Calculated properties

With DFT (r2SCAN), we obtain for hexagonal AlZnZr4C2 (space group No. 187) a CIE L* of 68, a CIE a* of 3, a CIELAB b* (+ yellow, − blue) of -5 and a CIE 1976 a,b chroma of 6.